Simulation summary

Compound & Space group & Theory & Volume [Å³/atom] \\
\hline
Zr$_4$NbC$_3$N$_2$ & R$\bar{3}$m & PET-OMAD-S (machine-learned potential) & 12 \\